First-principles data

Crystal, Case, Functional, Remark, Result
reaction CoCl* → Co* + Cl* on Co/Si-terminated CoSi(100) precovered with 15.4 Si per nm², 1.17 nm² of surface per periodic cell, rev-vdW-DF2, "this method puts whole depositions too far uphill; the surface itself rearranges; the layer rearranges into a higher form than its reference, and a lower one may exist", ΔEr (each adsorbed species calculated separately) -1.23 eV
"AlN (wurtzite), Sc content 37.5% of cation sites", "cell and ions relaxed to zero stress, one Al30Sc18N48 SQS cell, single ferroelectric domain", HSE, -, "piezoelectric charge constant d33 27.9 pm/V; piezoelectric charge constant d31 -10.0 pm/V; piezoelectric charge constant d15 -2.2 pm/V; effective piezoelectric coefficient d33,f of a clamped film along c 13.57 pm/V"